Crystal  Space group  System  Functional  Result
Cu₂NiSn  Pm  [001]–[010] shear strain: +4.5%  PBE  density of electronic states g(E) within roughly 0.2 eV on either side of the Fermi level 0.428 states/eV per atom
V₃Au  Pm-3n  lattice fixed to that of V₃Co  LDA  density of electronic states g(E) within roughly 0.2 eV on either side of the Fermi level 1.529 states/eV per atom; largest single-site spin moment (m_max) 0.000 Bohr magnetons